MACE-MPA-0 (machine-learned potential) gives Mg4Zn3O7 in R-3m, No. 166 (+2.25% uniaxial strain along [0001]) an energy relative to the unstrained cell of 4.148 meV/atom and a uniaxial stress, positive in tension of 6.011 GPa.
DFT-PBEsol gives MgCo3Ni3Sn6 in Cmm2, No. 35 (-0.8% biaxial strain in the (001) plane) a volume of 15.6 Å³ per atom.
DFT-r2SCAN predicts that cubic perovskite lead metastannate has an energy of formation of -1.58 eV per atom.
DFT (LDA) gives ZrPt3Se8 in P2/m, No. 10 a theoretical band gap of 0.00 eV.